Calculated properties

Formula, Space group, Case, Theory, Remark, Result
gas-phase reaction Ir[MeC(NMe)2](CO)2 + O → Ir(CH3NC(CH2)NCH3)(CO)2 + OH, -, "Me-amd: N,N'-dimethylacetamidinate", PW6B95-D3(BJ)//ωB97X-D3(BJ), the same calculation in ωB97M-V missed its lab check on activation energies, activation enthalpy at 298 K relative to the separated reactants on the triplet surface -26.7 kJ/mol
the reaction Ru(CO)5* → Ru(CO)4* + CO* on Ru(0001) precovered with 10.1 H per nm², -, 1.59 nm² cell, harmonic transition-state theory on r2SCAN+rVV10//rev-vdW-DF2, "the same calculation in rev-vdW-DF2 missed its lab check on clean surfaces' barriers; the search may have missed a lower arrangement of the layer; may be too fast, as any rise to the separated fragments isn't counted", "base-10 logarithm of the reaction probability per incident gas molecule at 300 °C, if not blocked by the layer 0.0"
reconstructed bare β-Si3N4(0001), -, "one impact of a neutral 25 eV Br atom, perpendicular impact aimed 0.1 Å from the highest Si atom, trajectory 0.10 Å from an Si lying 0.6 Å below the top and 1.66 Å from an N at the top, slab temperature 0 K, depth increasing into the slab from zero at the host's highest atom, negative above it", r2SCAN molecular dynamics, "one trajectory, not a mean", net potential-energy increase ΔEp after 68.2 fs 17.02 eV; net potential-energy increase ΔEp after 106.8 fs 15.60 eV; net potential-energy increase ΔEp after 136.5 fs 11.30 eV; net potential-energy increase ΔEp after 164.2 fs 7.93 eV; net potential-energy increase ΔEp after 228.3 fs 7.33 eV; net potential-energy increase ΔEp after 269.9 fs 6.23 eV
amorphous HfO2 surface at a coverage of 6.7 F atoms per nm², -, "surface Hf atom (bonded to 5 O and F; 4.0 Å below the adsorbate-free surface's top heavy atom) beside reacted SiCl4 (split into Cl3Si (on O) and Cl (on Hf)), areal coverage of 0.84 per square nanometer", PBEsol ΔSCF on r2SCAN+rVV10 geometries, "its lab check passed, but had no case like this; one small patch, and a learned potential made the glass; the surface is metastable, as it has a lower form; its calibration, in a metal, may not carry over; other products may be lower; less sure for a transition metal in a compound", BE(Hf 4f7/2) relative to E_vac of the surface prior to adsorption (single-line experimental calibration) 22.16 eV
zircon-type HfSiO4, -, "(F_O–N_O) defect complex, most stable configuration of each charge state", r²SCAN, its two charges lie on unlike sites or axes; not checked against measurements, (+/0) defect level above the top of the valence band 1.34 eV; rate of change with pressure of ET − EV for the (+1/0) level -4 meV/GPa; linear pressure coefficient of E_CBM − ε(+1/0) 29 meV/GPa
A-type La2O3, -, "point defect Co_La, charge +3, spin 5/2, about Cs symmetry, nucleus: O with 1 Co at 1.83 Å and 3 La at 2.40 to 2.44 Å, 1.83 Å from the atom with the most spin", PBEsol on HSE06 geometries, "a lower, rearranged state exists; not a gapped ground state in this method", isotropic ¹⁷O hyperfine constant A_iso -10.7 MHz; anisotropic ¹⁷O hyperfine coupling constant b (A∥ = a + 2b) -3.07 MHz; ¹⁷O nuclear quadrupole coupling e²Qq/h -3.11 MHz; spin density integrated over the atom's Voronoi cell 0.344 electrons
Cd1 Mg3 Te4, P-43m, "point defect Pt_Cd, alloy with ordered site occupancies", DD-RSH-CAM, "spin-orbit coupling matters here, and is left out; less sure for a partly filled d or f shell", (+/0) defect level above the top of the valence band 0.75 eV; donor ionization energy (+/0) 2.61 eV; acceptor ionization energy (0/-) 1.81 eV; (0/-) defect level below the bottom of the conduction band 1.54 eV; (-/2-) defect level above the top of the valence band 2.85 eV; (-/2-) defect level below the bottom of the conduction band 0.51 eV
"fluorinated wurtzite ZnO(10-10), with 11.9 F per nm²", -, "surface O atom (bonded to 3 Zn; 2.7 Å below the adsorbate-free surface's top heavy atom) beside reacted GaMe3 (split into C2H6Ga (on F and O) and CH3 (on Zn)), coverage 0.75 per nm²", r2SCAN on r2SCAN+rVV10 geometries, "the surface is metastable, as it has a lower form; other products may be lower", "Bader atomic charge q(O) in the electronic ground state -1.24 e; QTAIM charge of O in the presence of the core hole, including the hole's charge -0.77 e"
B1 N1, F-43m, point defect Mn_B, DD-RSH-CAM, -, minimum Mn–N interatomic distance in charge state +2 1.75 Å; manganese displacement from the lattice site in the +2 charge state 0.02 Å; minimum Mn–N interatomic distance in charge state +1 1.77 Å; manganese displacement from the lattice site in the +1 charge state 0.06 Å; minimum Mn–N interatomic distance in charge state 0 1.79 Å; manganese displacement from the lattice site in the 0 charge state 0.00 Å
an extra Cl atom in amorphous Ir45Ta55, -, "in one cell, at the most stable site, with nearby atoms Ta 2.41, Ta 2.42, Ta 2.49, Ta 2.52, Ta 2.52, Ta 2.69 Å away", r²SCAN, "a most stable site has a host atom moved to another place, and a lower one may have been missed; a learned potential made the glass", "vibration frequency of the softest of the three chlorine modes in a static host 242 cm-1; Cl local vibrational mode (LVM) frequency (middle of three, fixed host) 314 cm-1; vibration frequency of the stiffest of the three chlorine modes in a static host 327 cm-1"
glassy Y2Si2O7, -, "reaction Y-O + NH3 → Y-NH2 + H-O of one molecule with one Y-O bond, single 2.39 Å bond chosen for low ETS, 8 O around the attacked Y, 1 Si and 2 Y around the leaving O, whose other bonds make 92° and 112° with this one", PBE0-D3(BJ) on r2SCAN+rVV10 geometries, not checked against measurements; a learned potential made the glass; other bonds change too; the search is unsure in glasses with a metal, encounter complex energy relative to the infinitely separated molecule and glass -0.38 eV
the reaction CH4* → CH3* + H* on Si-terminated NbSi2(10-12) precovered with 3.9 Cl per nm², -, 1.53 nm² cell, optB88-vdW//rev-vdW-DF2, not checked against measurements, "surface reaction energy ΔE, each adsorbate in its own cell -0.14 eV"